[GGA-PBEsol] Ca₂Pd₃Ge (space group No. 166) (remark: not checked against measurements): combined area of the spin-up and spin-down Fermi surfaces = 16.2 Å⁻², average Fermi velocity = 6.95 ×10⁵ m/s, density of states at the Fermi level = 0.293 states/(eV atom)
[LAK] Li₂AgAl (space group No. 216) (remark: not checked against measurements): combined area of the spin-up and spin-down Fermi surfaces = 34.5 Å⁻², average Fermi velocity = 11.2 ×10⁵ m/s, density of states at the Fermi level = 0.303 states/(eV atom)
[RPBE] titanium silicon carbide MAX phase (remark: not checked against measurements): combined area of the spin-up and spin-down Fermi surfaces = 19.6 Å⁻², average Fermi velocity = 5.27 ×10⁵ m/s, density of states at the Fermi level = 0.374 states/(eV atom)
[RPBE] CaNi2Si2 (space group I4/mmm) (remark: not checked against measurements): combined area of the spin-up and spin-down Fermi surfaces = 31.4 Å⁻², average Fermi velocity = 5.43 ×10⁵ m/s, density of states at the Fermi level = 0.595 states/(eV atom)
[TASK] NbRh (space group Pmma) (remark: not checked against measurements; the lattice has imaginary phonons at 295 K in one or more functionals): combined area of the spin-up and spin-down Fermi surfaces = 37.6 Å⁻², average Fermi velocity = 5.24 ×10⁵ m/s, density of states at the Fermi level = 0.778 states/(eV atom)
[HSE06 hybrid DFT] HfOsSi (space group No. 189) (remark: not checked against measurements; the lattice has imaginary phonons at 295 K in one or more functionals): combined area of the spin-up and spin-down Fermi surfaces = 19.8 Å⁻², average Fermi velocity = 6.69 ×10⁵ m/s, density of states at the Fermi level = 0.319 states/(eV atom)
[GGA-PBEsol] B20 RhSi (space group P213) (remark: not checked against measurements): combined area of the spin-up and spin-down Fermi surfaces = 4.08 Å⁻², average Fermi velocity = 3.18 ×10⁵ m/s, density of states at the Fermi level = 0.132 states/(eV atom)
[r2SCAN meta-GGA] RuSb (space group Pnma) (remark: not checked against measurements): combined area of the spin-up and spin-down Fermi surfaces = 24.9 Å⁻², average Fermi velocity = 3.65 ×10⁵ m/s, density of states at the Fermi level = 0.995 states/(eV atom)
[HSE06 hybrid DFT] ditungsten nitride (space group No. 141) (remark: not checked against measurements; the lattice has imaginary phonons at 295 K in one or more functionals): combined area of the spin-up and spin-down Fermi surfaces = 34.1 Å⁻², average Fermi velocity = 6.45 ×10⁵ m/s, density of states at the Fermi level = 0.418 states/(eV atom)
[TASK] CaPd₅ (space group No. 191) (remark: not checked against measurements): combined area of the spin-up and spin-down Fermi surfaces = 31.1 Å⁻², average Fermi velocity = 5.13 ×10⁵ m/s, density of states at the Fermi level = 0.826 states/(eV atom)
[GGA-PBEsol] purple plague (AuAl2) (space group Fm-3m) (remark: not checked against measurements): combined area of the spin-up and spin-down Fermi surfaces = 30.3 Å⁻², average Fermi velocity = 12.0 ×10⁵ m/s, density of states at the Fermi level = 0.303 states/(eV atom)
[GGA-PBEsol] CuBe2 (space group Fd-3m) (remark: not checked against measurements): combined area of the spin-up and spin-down Fermi surfaces = 23.0 Å⁻², average Fermi velocity = 8.96 ×10⁵ m/s, density of states at the Fermi level = 0.145 states/(eV atom)
[GGA-PBEsol] MgPd₅P (space group No. 123) (remark: not checked against measurements): combined area of the spin-up and spin-down Fermi surfaces = 17.0 Å⁻², average Fermi velocity = 6.05 ×10⁵ m/s, density of states at the Fermi level = 0.298 states/(eV atom)
[RPBE] Sc₃MgRu₂ (space group No. 123) (remark: not checked against measurements): combined area of the spin-up and spin-down Fermi surfaces = 24.7 Å⁻², average Fermi velocity = 5.15 ×10⁵ m/s, density of states at the Fermi level = 0.645 states/(eV atom)
[RPBE] nickel disilicide (space group No. 225) (remark: not checked against measurements): combined area of the spin-up and spin-down Fermi surfaces = 24.3 Å⁻², average Fermi velocity = 8.14 ×10⁵ m/s, density of states at the Fermi level = 0.299 states/(eV atom)
[r2SCAN meta-GGA] Heusler Cu2ZrAl (space group Fm-3m) (remark: not checked against measurements): combined area of the spin-up and spin-down Fermi surfaces = 24.8 Å⁻², average Fermi velocity = 7.54 ×10⁵ m/s, density of states at the Fermi level = 0.306 states/(eV atom)